DFT results

With r²SCAN+SOC, we obtain for AgInSeTe (I212121) (remark: The undoped crystal's own electrons and holes change the coefficient by 10 μV/K or more up to 10¹⁸ per cm³ at 600 K and up to 10¹⁹ at 900 K, and the second set's often at heavier doping and lower temperature too. Those values, of which some even have their sign reversed, hang on the gap, and on giving electrons and holes the same relaxation time. r2SCAN usually makes a gap too narrow. HSE06 gives these bands a gap of 0.81 eV) a c-axis electrical conductivity per relaxation time σ/τ of the undoped material at room temperature of 0.00081 ×10¹⁸ per Ω m s, a c-axis electrical conductivity per relaxation time σ/τ of the undoped material at 600 K of 0.086 ×10¹⁸ per Ω m s and a c-axis electrical conductivity per relaxation time σ/τ of the undoped material at 900 K of 0.50 ×10¹⁸ per Ω m s.
Calculations on H2Li2Pt (Immm) with r²SCAN+SOC (remark: The undoped crystal's own electrons and holes change the coefficient by 10 μV/K or more up to 10²¹ per cm³ at 300 K, up to 10²¹ at 600 K and up to 10²¹ at 900 K, and the second set's often at heavier doping and lower temperature too. Those values hang on the overlap, and on giving electrons and holes the same relaxation time. r2SCAN can close a real gap. HSE06 gives these bands no gap) yield a Seebeck coefficient along a at zero doping and T = 300 K of 15 μV K⁻¹, a Seebeck coefficient along a at zero doping and T = 600 K of 29 μV K⁻¹, a Seebeck coefficient along a at zero doping and T = 900 K of 38 μV K⁻¹, an undoped b-axis Seebeck coefficient at room temperature of -5 μV K⁻¹, an undoped b-axis Seebeck coefficient at 600 K of -10 μV K⁻¹ and an undoped b-axis Seebeck coefficient at 900 K of -16 μV K⁻¹.
Calculations on MgMnO6Te (P312) (at 600 K) with r²SCAN+U yield a 50% thermal conductivity accumulation frequency of 102 1/cm and a 90% thermal conductivity accumulation frequency of 228 1/cm.
With r2SCAN, we obtain for BN3Zr4 (Pm-3m) a TCR at room temperature of 0.44 % per K, a specific electrical resistance at 77 K of 2.2 μΩ-cm, a ρ_wire (8 nm, 300 K, best of three axes) of 36 μΩ-cm, a current-weighted electron mean free path at room temperature of 6.5 nm, a Drude momentum relaxation time at room temperature of 7.2 fs and an electron thermal conductivity k_e at room temperature (WF law) of 31 W/(m K).